Calculated properties

Compound  System  Functional  Remark  Vertical level above valence band of Si0.75Ge0.25 (charge -3 to -2) [eV]  Relaxation energy after the vertical transition (charge -3 to -2) [eV]  Mass-weighted displacement ΔQ between the charge states (-2/-3) [amu^½ Å]
Cu on Si's site near the interface of pseudomorphic Si0.75Ge0.25 on Si(001)  2.0 Å into the Si from interface 1, at a site bonded to 4 Si  DFT-HSE06  one site in one model; one charge is only metastable  0.95  0.13  2.0